Simulation summary

Formula; Symmetry; Case; Method; Result
SrMgPd2Cd; I-4m2, No. 119; -; HSE; electronic DOS in a window of about ±0.2 eV centered on the Fermi energy 0.322 states/eV per atom
Sn2SiGe5C2; Cm; +2% biaxial strain in the (001) plane, other dimensions held; GGA-PBEsol; "electronic DOS in a window of about ±0.2 eV centered on the Fermi energy 0.077 states/eV per atom; energy relative to the unstrained structure 8.527 meV/atom; direction-averaged in-plane stress σ_ip (positive for tension) 3.563 GPa"
PdNiGe2; P21/m; -3.6% uniaxial strain along [001], other dimensions held; HSE; "electronic DOS in a window of about ±0.2 eV centered on the Fermi energy 0.231 states/eV per atom; energy relative to the unstrained structure 12.59 meV/atom; uniaxial stress (+ tensile, − compressive) -7.893 GPa"
NbW4Mo2; Cm, No. 8; -1.5% biaxial strain in the (001) plane; r²SCAN; "electronic DOS in a window of about ±0.2 eV centered on the Fermi energy 0.390 states/eV per atom; energy relative to the unstrained structure 11.20 meV/atom; direction-averaged in-plane stress σ_ip (positive for tension) -7.231 GPa"